Σ51 (117)[1-10] symmetric tilt grain boundary in fcc Cu, uniaxially strained along the GB normal at 0 K with no lateral relaxation, 48-site bicrystal, minimum width 2.5 Å, GB spacing 12 Å, kinetic-energy cutoff 450 eV, strain from the length of the clean bicrystal | r²SCAN | most-elongated Cu-Cu bond distance at a strain of 0% 2.60 angstrom | r_void (largest void, to the closest nucleus) at 0% applied strain 1.9 angstrom